ScAuO (P4/nmm) by SevenNet-l3i5+D3(BJ) (machine-learned potential) (remark: doubtful: it relaxed to a cell whose proportions differ from the given one's by over 8%) => formation enthalpy -2.1 eV atom⁻¹